- niobium trialuminide [I4/mmm, #139], Cd_Al, lowest of the nonequivalent sites, elemental-reference or zero-vacancy-energy bounds for the rich limits, equilibrium with other compounds disregarded: r2SCAN meta-GGA (remark: not checked against measurements) defect formation energy of dissolved Cd, Nb-rich chemical potentials, bulk Cd reference 0.64 eV, defect formation energy of dissolved Cd, Al-rich chemical potentials, bulk Cd reference 1.28 eV
- reaction Mo((CH3)3CN)2Cl2* + Si* → Mo((CH3)3CN)2Cl* + SiCl* on Mo(110) precovered with 11.4 Si per nm², periodic surface cell of 1.75 square nanometres: optB88-vdW//rev-vdW-DF2 (remark: the same calculation in rev-vdW-DF2 missed its lab check on clean surfaces' barriers; the surface itself rearranges; the clean surface's cell may differ in width) ETS(covered) − ETS(clean), both relative to the gas phase 2.69 eV
- bixbyite-phase Y₂O₃(111) after hydroxylation, with 3.1 OH/nm² in bridging positions, Ti atom (in C6H18N3Ti; bonded to 3 N, and to O of the surface) of the adsorbed product of the step O-H* + Ti(NMe2)4 → O-Ti(NMe2)3* + HNMe2, adsorption density 0.52 nm⁻²: r2SCAN on r2SCAN+rVV10 geometries (remark: the product may have lower forms; less sure, as electrons probably drifted into a level that the hole pulls down) final-state partial charge on Ti from Bader analysis, including the charge of the core hole 1.80 e, core-hole-induced increase in the adsorbate's Bader electron count (overestimates CT) 0.43
- pre-reaction complex of the gas-phase protolysis Ti(CH₃O)Br₃ + CH₃OH → Ti(CH₃O)₂Br₂ + HBr, singlet state: ωB97M-V//ωB97X-D3(BJ) (remark: not checked against measurements) ΔH(298 K) relative to separated reactants -56.7 kJ mol⁻¹
- clean La₂O₃(0001) (hexagonal polymorph), etch step *La + *OH + HBr(g) → *La-Br + H2O(g) (HBr turning OH into H2O; once the site has reacted with 1 HBr), lateral cell size: 1.20 nm²: rev-vdW-DF2//r2SCAN+rVV10 (remark: not checked against measurements; other bonds change too) reaction energy E_rxn (separated reactants to separated products, best of the sites sampled) -0.60 eV
- alpha-quartz SiO2 [P3221], Ge on Si's site next to a vacancy of O, net spin 1 μB at charge +1 and 0 μB at charge 0, in a metastable form at charge 0: DD-r2SCAN (remark: one charge is never the lowest (negative U); from an extrapolated curve; such barriers missed their lab check, and real ones can be far lower) classical electron-capture energy barrier from the crossing of the configuration-coordinate curves, initial charge +1 1.99 eV
- (011̄2) face of α-AlF₃ after addition of one AlF₃ formula unit, reaction Al(acnac)* + F* + Hacnac(g) → Al(acnac)2* + HF(g) (acnac = 4-iminopent-2-en-2-olate) at the added Al atom (originally bonded to 5 F), in-plane supercell area: 1.92 nm2: ωB97M-V//r2SCAN+rVV10 (remark: not checked against measurements; a state may be metastable) ΔE of ligand uptake -0.61 eV
- structurally distorted (100)-oriented cubic TaN with a bare surface, C atom (bonded to 3 H and N; C-N 1.45 Å) of intact adsorbed Sn(NMe2)4, adsorption density 0.65 nm⁻²: r2SCAN ΔSCF on r2SCAN+rVV10 geometries (remark: not checked against measurements; the thin slab distorts; the surface is metastable, as it has a lower form; the slab is probably too thin, so it may be 0.4 eV off; at best metastable, as a reacted form is lower; the hole is probably overscreened in this small cell; a charge-transfer final state, so the main line may lie higher) vacuum-referenced C 1s binding-energy shift (using the adsorbate-free surface work function) relative to C bonded to 3 H and N in gaseous Sn(NMe2)4 -0.95 eV, final-state (screening) part of the C 1s shift (relative to C bonded to 3 H and N in gaseous Sn(NMe2)4, after adding the adsorbate-free surface's work function) -1.17 eV
- amorphous In-Ga-Zn-O (In:Ga:Zn = 1:4:1), O atom (bonded to 3 Ga; 3.77 Å from the defect) at interstitial H (charge +1; as a hydroxyl; nearest metals Ga at 2.4 Å, In at 2.8 Å, Ga at 2.8 Å, Ga at 3.0 Å and In at 3.1 Å): LAK on r2SCAN geometries (remark: such values missed their lab check; a learned potential made the glass) ¹⁷O QCC (C_Q) 4.67 MHz
- tetragonal (P42/nmc) HfO2 with Y on 3.12% of the cation sites and V on 3.12% of the cation sites, stress-free, one quasi-random Hf30YVO64 cell: r2SCAN+rVV10 (remark: the tetragonal cell is distorted, and is tetragonal only on average) average volume per cation 33.32 Å^3
- a-InZnO (In:Zn = 1:2), O atom (bonded to 2 In and 2 Zn; 2.64 Å from the defect) at interstitial H (charge -1; as H on metal; nearest metals In at 1.8 Å, Zn at 1.9 Å, Zn at 2.1 Å, In at 2.9 Å and In at 2.9 Å): r2SCAN meta-GGA (remark: such values missed their lab check; a learned potential made the glass; usually not the lowest form at this charge) ¹⁷O QCC (C_Q) -2.92 MHz, η (EFG) 0.22
- an As dangling bond (backed by one Al, one Ga and one In) near the interface of Al2O3 on As-terminated In0.5Ga0.5As(001), 1.1 Å into the In0.5Ga0.5As from interface 1, the upper As-terminated (001) face of In0.5Ga0.5As against Al2O3, total charge 0, reaction: among the atoms of As• + NH3, a step that breaks As-As and N-H and forms As-H and As-N: HISS (remark: one path at one site in one model; an end point may not be fully relaxed; not checked against measurements) ΔE_rxn 0.74 eV